Calculated properties

[rev-vdW-DF2] dissociation of adsorbed RuCl(CO) into Ru(CO)* and Cl* on Al-terminated RuAl(100): transition-state Ru–Cl bond length for the bond being broken = 3.18 Å, magnitude of the imaginary vibrational wavenumber at the saddle point, slab kept rigid = 78 cm^-1, net charge on the adsorbate at the saddle point (Bader partitioning) = -2.52 e, E_ZPE(TS) − E_ZPE(IS) = -0.01 eV